Task: estimate the LDA result for Y₂Zn₈InGa [No. 71] (remark: doubtful: it includes the strain energy of another functional's geometry).
Answer: energy of mixing from YZn4Ga and YZn4In in the Cmmm structure 3.546 meV/atom